formula & symmetry & method & phonon contribution to the Helmholtz free energy (T = 50 K) [meV atom⁻¹] & phonon contribution to the Helmholtz free energy (T = 100 K) [meV atom⁻¹] & phonon contribution to the Helmholtz free energy (T = 200 K) [meV atom⁻¹] & phonon contribution to the Helmholtz free energy (T = 298 K) [meV atom⁻¹] & phonon contribution to the Helmholtz free energy (T = 600 K) [meV atom⁻¹] & phonon contribution to the Helmholtz free energy (T = 1000 K) [meV atom⁻¹] \\
\hline
Ga$_2$Se$_2$S & Cc & r²SCAN & 33 & 29 & 9 & -21 & -155 & -393 \\
inverse weberite ZnFeF$_5$·2H$_2$O & - & r²SCAN+U & 134 & 132 & 123 & 106 & 24 & -133 \\
antifluorite Li$_6$CoO$_4$ & - & r²SCAN+U & 76 & 75 & 70 & 59 & -10 & -157 \\
MnSn$_2$I$_6$ & P-31m & r²SCAN+U+rVV10 & 12 & 1 & -35 & -84 & -279 & -597 \\
C14 NbCo$_2$ & - & r²SCAN & 32 & 29 & 12 & -16 & -144 & -373 \\
BaCa$_3$F$_8$ & Pm-3m & r²SCAN & 42 & 40 & 28 & 5 & -105 & -309 \\
C$_4$H$_{16}$B$_2$N$_2$ & P-1 & r²SCAN+rVV10 & 245 & 244 & 240 & 233 & 197 & 117 \\
SrCa$_3$F$_8$ & Pm-3m & r²SCAN & 46 & 44 & 33 & 13 & -91 & -286 \\